First-principles data

We ran HSE06 ΔSCF on r2SCAN+rVV10 geometries on a surface Hf atom (bonded to 6 O, and to O of the adsorbate; 3.0 Å below the adsorbate-free surface's top heavy atom) beside intact adsorbed BuOH on a-HfO2 (6.7 OH/nm²) (areal coverage of 0.84 per square nanometer) (remark: its lab check passed, but had no case like this; one small patch, and a learned potential made the glass; its calibration, in a metal, may not carry over; less sure for a transition metal in a compound) and found that its Hf 4f7/2 binding energy (referenced to the vacuum level of the adsorbate-free surface, calibrated to one measured line) is 20.96 eV. We ran RPBE ΔSCF on r2SCAN+rVV10 geometries on a Hf atom (bonded to 4 N, and to N of the surface) of intact adsorbed Hf(NMe2)4 on bare TiN(100) (coverage 0.86 per nm²) (remark: its lab check passed, but had no case like this; its calibration, in a metal, may not carry over; less sure for a transition metal in a compound) and found that its binding energy E_b of the hafnium 4f7/2 level with respect to the Fermi energy after calibration to one experimental line is 15.80 eV. When a Hf atom (bonded to 4 Cl, and to 3 O of the surface) of intact adsorbed HfCl4 on bare α-Al2O3(0001) (coverage 0.73 per nm²) is calculated with HSE06 ΔSCF on r2SCAN+rVV10 geometries (remark: its lab check passed, but had no case like this; its calibration, in a metal, may not carry over; at best metastable, as a reacted form is lower; less sure for a transition metal in a compound), the Hf 4f7/2 binding energy (referenced to the vacuum level of the adsorbate-free surface, calibrated to one measured line) is 22.85 eV. We ran r2SCAN ΔSCF on r2SCAN+rVV10 geometries on a Hf atom (in C9H24HfN3; bonded to 3 N, H and 2 C, and to N of the surface) of the adsorbed product of the step Hf(NEtMe)4 → Hf(NEtMe)3* + NEtMe* on clean β-Si3N4(0001) slab (areal coverage of 0.67 per square nanometer) (remark: its lab check passed, but had no case like this; the surface is metastable, as it has a lower form; its calibration, in a metal, may not carry over; the product may have lower forms; less sure, as electrons probably drifted into a level that the hole pulls down; less sure for a transition metal in a compound) and found that its Hf 4f7/2 binding energy (referenced to the vacuum level of the adsorbate-free surface, calibrated to one measured line) is 22.74 eV. We ran r2SCAN ΔSCF on r2SCAN+rVV10 geometries on a Hf atom (in CHCl2HfO2; bonded to 2 O and 2 Cl, and to 2 O of the surface) of the adsorbed product of the step O-HfCl3* + HCOOH → O-HfCl2(O2CH)* + HCl (earlier: HfCl4 binds at O-H and loses Cl as HCl) on α-cristobalite SiO2(101) with 4.9 single silanols per nm² (coverage 0.61 per nm²) (remark: its lab check passed, but had no case like this; its calibration, in a metal, may not carry over; the product may have lower forms; less sure for a transition metal in a compound) and found that its Hf 4f7/2 binding energy (referenced to the vacuum level of the adsorbate-free surface, calibrated to one measured line) is 23.38 eV. When a Hf atom (bonded to 4 Cl, and to O of the surface) of intact adsorbed HfCl4 on Ir(111) with a quarter monolayer of O adsorbed at fcc hollows in a (2×2) pattern (areal coverage of 0.98 per square nanometer) is calculated with RPBE ΔSCF on r2SCAN+rVV10 geometries (remark: its lab check passed, but had no case like this; its calibration, in a metal, may not carry over; less sure for a transition metal in a compound), the binding energy E_b of the hafnium 4f7/2 level with respect to the Fermi energy after calibration to one experimental line is 16.01 eV. We ran r2SCAN ΔSCF on r2SCAN+rVV10 geometries on a Hf atom (in C6H18HfN3; bonded to 3 N, and to 2 W of the surface) of the adsorbed product of the step Hf(NMe2)4 → Hf(NMe2)3* + NMe2* on adsorbate-free W(110) (areal coverage of 0.88 per square nanometer) (remark: its lab check passed, but had no case like this; its calibration, in a metal, may not carry over; the product may have lower forms; less sure for a transition metal in a compound) and found that its binding energy E_b of the hafnium 4f7/2 level with respect to the Fermi energy after calibration to one experimental line is 14.84 eV.